crystal & space group & system & method & remark & result \\
\hline
vacuum-separated Hf$_{0.5}$Zr$_{0.5}$O$_2$ (001) slab containing 6 cation planes and constructed from the tetragonal structure (space group P42/nmc) & - & indices defined for lattice constants 3.6, 3.6, 5.2 Å, hafnium and zirconium occupying alternate planes, double-sided adsorption with 1 HF per side in a 26 Å² cell & r²SCAN+rVV10 & not checked against measurements; the film left that phase as it relaxed, and what it became depends on the search; sensitive to the arrangement of H & interlayer relaxation between cation layers 1 and 2 relative to the bulk (numbered from the surface with the higher vacuum level) 2.9 %; interlayer relaxation between cation layers 2 and 3 relative to the bulk (numbered from the surface with the higher vacuum level) 3.3 %; interlayer relaxation between cation layers 3 and 4 relative to the bulk (numbered from the surface with the higher vacuum level) 2.8 %; interlayer relaxation between cation layers 4 and 5 relative to the bulk (numbered from the surface with the higher vacuum level) 3.3 %; interlayer relaxation between cation layers 5 and 6 relative to the bulk (numbered from the surface with the higher vacuum level) 2.5 % \\
bare ruthenium (0001) substrate & - & band of the antisymmetric C-H stretch of CH3 bonded to C (2 modes per cell) at the reacting site before the step Et* → CH2=CH2* + H* (earlier: Et is adsorbed alone), slab model with a cell area of 1.0 nm² & PBEsol & - & bond length averaged over the stretching bonds 1.103 Å \\
gaseous Ni(EtCp)(CH3) & - & - & ωB97M-V//ωB97X-D3(BJ) & - & spin multiplicity of the ground state 3 \\
HfO$_2$ with an interfacial layer of SiO$_2$ on Si$_{0.75}$Ge$_{0.25}$(001) strained to match silicon & - & Si atom (bonded to 1 O at 1.69 Å, 1 S at 2.04 Å, 1 Si at 2.31 Å and 1 Ge at 2.32 Å; bonded to the added S; 0.7 Å into the Si0.75Ge0.25 from the Si0.75Ge0.25/SiO2 interface at the channel's upper face) at a Si dangling bond (backed by one Ge, one O and one Si) with added S (charge -1; 0.2 Å into the Si0.75Ge0.25 from the Si0.75Ge0.25/SiO2 interface at the channel's upper face) in a stack & PBEsol ΔSCF on HSE06 geometries & atoms' shifts narrowly missed their lab check; one small model of the interface; the alloy is an ordered stand-in; the frozen core made Si's shifts 12% too large in test molecules & E$_B$(Si 2p, with defect) − E$_B$(Si 2p, same atom without defect) -0.55 eV; initial-state contribution to the Si 2p core-level shift relative to the same atom without the defect -0.39 eV; final-state contribution to the Si 2p core-level shift relative to the same atom without the defect -0.16 eV \\
fluorinated monoclinic HfO2(001), with 7.6 bridging F per nm², then modified (added HF: 5.7 per nm²) & - & recoil ejection of H2O from the surface, 1.552 eV of recoil energy imparted along the outward normal to the entire H$_2$O moiety, attached via 1 O–Hf bond with its O lying 0.31 Å beneath the topmost atom, 1.06 nm² simulation cell, 0 K, single run & r²SCAN molecular dynamics & may be off, as the trajectory didn't conserve energy well & instantaneous restoring force experienced by the H$_2$O moiety at time 13.3 fs 1.08 eV/Å; instantaneous restoring force experienced by the H$_2$O moiety at time 29.8 fs 0.60 eV/Å; instantaneous restoring force experienced by the H$_2$O moiety at time 50.8 fs 0.32 eV/Å; instantaneous restoring force experienced by the H$_2$O moiety at time 73.3 fs 0.18 eV/Å; instantaneous restoring force experienced by the H$_2$O moiety at time 100.3 fs 0.12 eV/Å; instantaneous restoring force experienced by the H$_2$O moiety at time 130.3 fs 0.04 eV/Å \\
bare rutile SnO2(110) & - & ordered monolayer of the sulfonic acid C4H10O3S (R-SO3H → RSO3* + H*, R = butyl, H* on a surface anion) & r²SCAN+rVV10 on rev-vdW-DF2 geometries & this kind of calculation missed its lab check; sensitive to the slab's thickness; at one density or more, not every molecule is bonded to the surface & grafting density σ with minimum energy per molecule (σ = 2.33, 3.11 or 4.66) 2.33 molecules/nm² \\
vacuum-separated ZrO$_2$ (011) slab containing 8 cation planes and constructed from the non-centrosymmetric orthorhombic structure (space group Pca2_1) & - & unpassivated film, in-plane lattice biaxially strained by -1.5%, c is the polar axis & one-shot HSE06 on r²SCAN+rVV10 orbitals and geometries & not checked against measurements & excess energy of the equally strained parent bulk over the zero-strain bulk monoclinic polymorph (P21/c) 76.9 meV per cation \\
Al$_3$O$_3$N (amorphous) & - & reaction Al-O + H2 → Al-H + H-O of one molecule with one Al-O bond, for a single 1.74 Å bond selected for its low transition-state energy, attacked Al coordinated by 3 O and 1 N, leaving O by 3 Al at 117° and 126° to that bond & r²SCAN on r²SCAN+rVV10 geometries & barely checked against measurements; a learned potential made the glass; probably about 0.2 eV too low, to judge by coupled cluster on molecules; the search is unsure in glasses with a metal; the attacked bond doesn't fully break & transition state energy E$_{TS}$ (referenced to the free gas and pristine glass) 1.42 eV; energy barrier relative to the most stable pre-reaction complex at the bond 0.72 eV \\
WN & Pm-3m & diffusion of interstitial Bi & r²SCAN & - & net atomic charge of Bi from Bader analysis, lowest-energy state 1.11 e; magnetic moment of Bi in the lowest-energy state 0 μB; defect relaxation volume in the ground state 19.0 Å^3; d$_{min}$(Bi-N) in the lowest-energy configuration 2.21 Å \\
amorphous InGaZnO$_4$ quenched at 270 K/ps & - & Zn atom (neighbours O at 1.86, 1.88 and 2.00 Å; nearest metal In at 2.82 Å; 4.59 Å from the defect) at an O vacancy holding one H (charge 0; as H on metal; the missing O was bonded to 1 In and 2 Ga; nearest metals Ga at 1.7 Å, Ga at 1.7 Å, Zn at 2.9 Å, In at 3.4 Å and Zn at 3.5 Å) & r²SCAN & a learned potential made the glass; this form is never the stable one in HSE06 & N$_s$↑ − N$_s$↓ in the atom's PAW sphere 0.021 electrons; p-projected spin density integrated over the atomic PAW sphere 0.043 electrons; d component of the site-projected spin magnetisation (PAW sphere) 0.021 electrons \\
non-crystalline SiO$_2$ of normal mass density from a bond-switching simulation & - & reaction Si-O + H2 → Si-H + H-O of one molecule with one Si-O bond, one bond selected for low E$_{TS}$, r = 1.64 Å, CN(attacked Si) = 4 O, CN(leaving O) = 2 Si, θ(Si–O–Si) = 129° & r²SCAN+rVV10 & the glass is a bond-switching model & calculated E$_g$(Γ) before the molecule arrives 6.28 eV; calculated supercell band gap at Γ with the unreacted molecule nearby 6.33 eV; calculated HOMO–LUMO gap of the transition-state cell at Γ 5.89 eV; calculated supercell band gap at Γ in the product state 6.16 eV \\
a-SiCN:H (21 at.% H, Si$_{46}$N$_{32}$C$_{26}$H$_{28}$) & - & reaction Si-H + HBr → Si-Br + H2 of one molecule with one Si-H bond, one bond (1.5 Å) selected as representative, nearest neighbors of the attacked Si: H 1.50 Å, C 1.78 Å, C 1.82 Å, C 1.97 Å, leaving H bonded to 1 Si & r²SCAN+rVV10 & barely checked against measurements; the glass is a bond-switching model; other bonds change too; this glass's gap and easiest reactions may be those of defects; probably about 0.2 eV too low, to judge by coupled cluster on molecules & transition state energy E$_{TS}$ (referenced to the free gas and pristine glass) 0.66 eV; energy barrier relative to the most stable pre-reaction complex at the bond 1.19 eV \\
Zr on Pt's site in free-standing monolayer 1T-PtSe2 & - & - & rev-vdW-DF2 & - & lowest-energy charge state for a mid-gap Fermi level 0.00 e \\
AlN(10-10) with one OH adsorbed at each top-layer Al site and one H at each top-layer N site & - & Si atom (in SiH3; bonded to 3 H, and to O of the surface) of the adsorbed product of the step O-H* + SiH3(NiPr2) → O-SiH3* + HNiPr2, surface coverage 1.08 nm⁻² & r²SCAN+rVV10 & the surface is metastable, as it has a lower form; the product may have lower forms & shortest Si-H bond distance 1.48 Å; longest Si–H bond length 1.49 Å; Si–O bond length to the surface 1.62 Å; height z (z = 0 at the top heavy atom of the adsorbate-free surface) 1.5 Å \\
the transition state of the gas-phase protolysis WHCp2Cl + HCl → WCp2Cl2 + H2 & - & singlet path & ωB97X-D3(BJ) & - & forming H-H bond distance 0.78 Å; Mayer bond index of the incipient H–H bond 0.79 \\
clean (001)-oriented C54 TiSi$_2$ surface & - & Cl atom (bonded to Ta, and to Ti of the surface; one of 4 alike) of intact adsorbed TaCl5, surface coverage 0.64 nm⁻² & r²SCAN ΔSCF on r²SCAN+rVV10 geometries & not checked against measurements; the thin slab distorts; the surface is metastable, as it has a lower form; at best metastable, as a reacted form is lower & ΔE$_B$(Cl 2p3/2) + Φ(adsorbate-free surface), relative to the average over 5 Cl bonded to Ta in gaseous TaCl$_5$ -3.59 eV; initial-state part of the Cl 2p3/2 shift (relative to Cl bonded to Ta in gaseous TaCl5, a mean over 5 such atoms, after adding the adsorbate-free surface's work function) -1.25 eV; final-state (screening) part of the Cl 2p3/2 shift (relative to Cl bonded to Ta in gaseous TaCl5, a mean over 5 such atoms, after adding the adsorbate-free surface's work function) -2.34 eV \\
silicon vacancy (V_Si) in the vicinity of the Si(001)-HfO$_2$ interface & - & 1.6 Å into the Si from interface 2, the lower (001) face of Si against HfO2, at a site bonded to 4 Si & HSE06 & one site in one model; the defect moves or rebonds away from this site; includes a wider rearrangement of the stack; not converged with the cell's size; this method missed its lab check & vertical CTL (+2 → +1) referenced to the Si VBM 0.59 eV; E$_{rel}$ (q: +2 → +1, after the vertical transition) 0.25 eV; vertical CTL (+1 → +2) referenced to the Si VBM 0.08 eV; E$_{rel}$ (q: +1 → +2, after the vertical transition) 0.26 eV; mass-weighted displacement ΔQ between charge states +2 and +1 2.8 amu^½ Å \\
Al(N(CH$_3$)$_2$)2* + CuI* → Al(N(CH$_3$)$_2$)2I* + Cu* on Al/Cu-terminated η2-CuAl(001), axes b < c < a & - & - & r²SCAN+rVV10//rev-vdW-DF2 & this method puts whole depositions too far uphill & reaction energy with each species adsorbed separately 0.58 eV \\
Ni at the Σ11(113)[1-10] STGB in bcc Mo & - & solute coverage of 1.01 nm⁻² & RPBE & the same calculation in r2SCAN missed its lab check & solute segregation energy from its most stable site in bulk Mo to the most favourable segregation site (negative for exothermic segregation) -1.29 eV \\
zinc-blende GaAs & F-43m & O on As's site next to Si on As's site, charge -1, spin 1/2, about C1 symmetry, nucleus: Ga with 4 As at 2.45 to 2.46 Å, 4.05 Å from the atom with the most spin, the higher in isotropic coupling's size of 2 such & r²SCAN on HSE06 geometries & this charge is never the stable one & spin density integrated over the atom's Voronoi cell 0.027 electrons \\
MgO(111) with a bridging OH density of 13.1 nm⁻² & - & band of the symmetric Hf-N stretch of N bonded to two C and Hf (one mode per cell) at the reacting site after the step O-H* + Hf(NMe2)4 → O-Hf(NMe2)3* + HNMe2, slab model with a cell area of 0.9 nm² & rev-vdW-DF2 & the product may have lower forms & bond length averaged over the stretching bonds 2.133 Å \\
oxygen-vacancy–nitrogen complex near the interface of an amorphous HfO$_2$ film on amorphous InGaZn$_4$O$_7$ & - & 1.8 Å into the a-InGaZn$_4$O$_7$ from interface 1 & HSE06 & one site in one model; the defect moves or rebonds away from this site; includes a wider rearrangement of the stack; this method missed its lab check & thermodynamic transition level ε(+5/+4) relative to the valence band maximum of amorphous InGaZn$_4$O$_7$ 1.19 eV \\
β-Si$_3$N$_4$(0001) with OH and NH coverages of 6.0 and 6.0 nm⁻² & - & band of the antisymmetric Si-C stretch of CH3 bonded to Si (mixed with the rock of CH3 bonded to Si; one mode per cell) at the reacting site after the step O-H* + SiMe3(NMe2) → O-SiMe3* + HNMe2, slab model with a cell area of 1.5 nm² & r²SCAN+rVV10 & not checked against measurements; the product may have lower forms & I$_{IR}$ per cell (E ⊥ surface) 1.8 km/mol \\
GeO$_2$ (amorphous) & - & reaction Ge-O + HCl → Ge-Cl + H-O of one molecule with one Ge-O bond, one bond selected for low E$_{TS}$, r = 1.75 Å, CN(attacked Ge) = 4 O, CN(leaving O) = 2 Ge, θ(Ge–O–Ge) = 128° & r²SCAN+rVV10 & this method missed its lab check on reaction energies; a learned potential made the glass & change in Gibbs free energy on reaction at 1 bar per gaseous species and 25 °C 0.12 eV; change in Gibbs free energy on reaction at 1 bar per gaseous species and 400 °C 0.62 eV; change in Gibbs free energy on reaction at 1 bar per gaseous species and 900 °C 1.26 eV \\
TiAlN$_2$ & I4$_1$/amd & Cr at an interstitial site (Cr$_{\mathrm{i}}$), ordered alloy & optB86b-vdW on r²SCAN geometries & not checked against measurements & heat of solution of Cr from bulk chromium 8.05 eV \\
atomic I adsorbed on Al-terminated RuAl(100) precovered with 13.0 O per nm² & - & 1.07 nm² cell & RPBE//rev-vdW-DF2 & the same calculation in rev-vdW-DF2 missed its lab check on clean surfaces; the surface itself rearranges; the layer rearranges into a lower form than its reference; the layer has a lower arrangement that the search missed; may include a further rebuilding of the surface & E$_{ads}$ (negative if bound) -1.80 eV \\
reaction Rh(cod)(Cp)* → Rh(Cp)* + cod* on Rh(111) precovered with 7.6 CO per nm² & - & 1.57 nm² cell, cod: 1,5-cyclooctadiene & harmonic transition-state theory on r²SCAN+rVV10//rev-vdW-DF2 & the same calculation in rev-vdW-DF2 missed its lab check on clean surfaces' barriers; the barrier may be too high, as the path starts above the reactants' lowest state; DFT didn't follow the whole path; the slab's lower magnetic state isn't used; may be too fast, as any rise to the separated fragments isn't counted & log10 of the forward rate coefficient in s⁻¹ at 200 °C -10.5; log10 of the forward rate coefficient in s⁻¹ at 300 °C -6.4; log10 of the forward rate coefficient in s⁻¹ at 400 °C -3.5 \\
a-Ga-Zn-O (cation ratio Ga:Zn = 1:1) & - & O atom (bonded to 1 Ga and 3 Zn; 2.85 Å from the defect) at an O vacancy with one H 3.9 Å away (charge -1; as H on metal; the missing O was bonded to 3 Ga; the metals nearest to the vacant site are Ga at 1.3 Å, Ga at 1.5 Å, Zn at 1.8 Å, Zn at 3.2 Å and Zn at 3.3 Å) & r²SCAN & such values missed their lab check; a learned potential made the glass; metals trap two of the electrons & ¹⁷O quadrupole coupling constant (C_Q) 2.92 MHz; EFG asymmetry parameter η 0.42 \\
a-Ga-Zn-O (cation ratio Ga:Zn = 1:5) & - & O atom (bonded to 1 Ga and 3 Zn; 2.62 Å from the defect) at interstitial H (charge -1; as a hydroxyl; nearest metals Zn at 2.3 Å, Zn at 2.4 Å, Zn at 2.5 Å, Ga at 2.5 Å and Zn at 2.7 Å) & LAK on r²SCAN geometries & such values missed their lab check; a learned potential made the glass; metals trap two of the electrons, and in HSE06 such forms are almost never as stable as charge +1; includes a lasting rearrangement of the glass & ¹⁷O quadrupole coupling constant (C_Q) -3.04 MHz \\
W deposition on an W(110) substrate by thermal ALD with sequential exposures to WCl$_5$ and then B$_2$H$_6$ & - & doses: 10 Pa for 2 s then 100 Pa for 10 s, with 5 s purges & a mean-field microkinetic model on rev-vdW-DF2 (worse than guessing on published processes) & this model missed its lab check; by-products leave only because the model's crowding weakens their binding; self-limited growth, with solid WB favoured & net GPC (W, 100 °C) 1.3 atoms/nm² \\
solution-phase Si-Si bond oxidation of Si(SiH$_3$)(OH)$_2$-SiH$_3$ (Si cluster model, oxidizer: HOCl, solvent: water) & - & oxidation in a single elementary step, 1 molar etchant, 3 more waters included explicitly & DLPNO-CCSD(T)/CBS//B3LYP-D4 plus ωB97M-V/SMD solvation & this method missed its lab check & relative Gibbs energy of the pre-reactive complex (25 °C, separated reactants as zero) 23.6 kJ/mol; Gibbs energy of the transition state relative to the separated reactants (2 Si-O bonds form, Si-Si breaks, O-Cl breaks and 2 H transfers, 25 °C) 84.3 kJ/mol; ΔG of the product complex vs. separated reactants (25 °C) -461.7 kJ/mol \\
wurtzite BeO & P6$_3$mc & N at an interstitial site (N$_{\mathrm{i}}$), charge state -1, free-carrier scattering neglected, defect concentration 1 × 10²⁰ cm⁻³ & HSE06 (partly with r²SCAN force constants) + T-matrix and Boltzmann transport & the same calculation in r2SCAN missed its lab check on dopants that give free carriers; the defect's scattering is probably a little low & 300 K lattice thermal conductivity k$_{⊥c}$ 166 W/mK; κ$_L$ ∥ c at 300 K 160 W/mK \\